Computed values

Si2H6* → SiH3SiH2* + H* on Ru(0001) already carrying 11.8 × 10¹⁴ O adatoms/cm², A = 1.02 nm²
functional: RPBE//rev-vdW-DF2
activation energy of the reverse reaction from the separately adsorbed products: 0.63 eV